SiClOCH3 adsorbed on Si-terminated ZrSi2(021) (axes c < a < b) | rev-vdW-DF2 | shortest Si(adsorbate)–Si(surface) bond length: 2.38 Å | nearest-neighbour Si_ads–Zr_surf distance: 3.33 Å | C–H bond distance in the adsorbate: 1.10 Å | C–O bond distance in the adsorbate: 1.43 Å | O–Si bond distance in the adsorbate: 1.65 Å | Si–Cl bond distance in the adsorbate: 2.11 Å
SiH3SiH2 on Si-terminated tetragonal WSi2(112) with 16.9 preadsorbed F atoms per nm², 1.24 nm² of surface per periodic cell | rev-vdW-DF2 (remark: the surface itself rearranges; the layer rearranges into a lower form than its reference; may include a further rebuilding of the surface) | shortest Si(adsorbate)–Si(surface) bond length: 2.42 Å | largest Si-H bond length inside the adsorbate: 1.50 Å | internal Si-Si bond length of the adsorbate: 2.35 Å
atomic Si adsorbed on Si-terminated Mo3Si(110) precovered with 5.9 O per nm², 1.35 nm² cell | rev-vdW-DF2 | shortest Si(adsorbate)–Si(surface) bond length: 2.36 Å | nearest-neighbour Si_ads–Mo_surf distance: 2.50 Å
SiH2Cl adsorbed on Si-terminated C54-TiSi2(111) precovered with 15.4 F per nm², 1.36 nm² cell | rev-vdW-DF2 (remark: the surface itself rearranges; the layer rearranges into a lower form than its reference; an adsorbed state may be short-lived; the layer has a lower arrangement that the search missed; may include a further rebuilding of the surface) | shortest Si(adsorbate)–Si(surface) bond length: 2.35 Å | Si–H bond distance in the adsorbate: 1.48 Å | Si–Cl bond distance in the adsorbate: 2.06 Å
SiH3SiHSiH3 on Co/Si-terminated CoSi(100) with 3.2 Me-amd nm⁻² preadsorbed, 1.56 nm² cell, Me-amd: N,N'-dimethylacetamidinate | rev-vdW-DF2 (remark: the layer has a lower arrangement that the search missed) | shortest Si(adsorbate)–Si(surface) bond length: 2.31 Å | nearest-neighbour Si_ads–Co_surf distance: 2.38 Å | nearest-neighbour H_ads–Co_surf distance: 1.62 Å | largest Si-H bond length inside the adsorbate: 1.66 Å | longest silicon-silicon bond length in the adsorbate: 2.36 Å
SiH2CH3* on Ni/Si-terminated NiSi(111) precovered with 5.2 CH3/nm², 1.16 nm² of surface per periodic cell | rev-vdW-DF2 | shortest Si(adsorbate)–Si(surface) bond length: 2.33 Å | nearest-neighbour Si_ads–Ni_surf distance: 2.35 Å | nearest-neighbour H_ads–Ni_surf distance: 1.61 Å | C–H bond distance in the adsorbate: 1.10 Å | C–Si bond distance in the adsorbate: 1.89 Å | largest Si-H bond length inside the adsorbate: 1.62 Å